Computed values

Calculations on gaseous GeBr3I (name: tribromoiodogermane) with binary-encounter-Bethe (BEB) theory on Hartree-Fock orbitals with an ωB97M-V threshold (remark: this method missed its lab check) yield a maximum total ionisation cross section by electron impact of 19.3 Å².
Calculations on gaseous B(O)Me (name: methyloxoboron) with binary-encounter-Bethe (BEB) theory on G0W0 levels//ωB97X-D3(BJ) (remark: this method missed its lab check) yield a maximum total ionisation cross section by electron impact of 6.04 Å².